HSE06@PBE gives perovskite KMgF3 (space group Pm-3m) a theoretical band gap of 9.54 eV.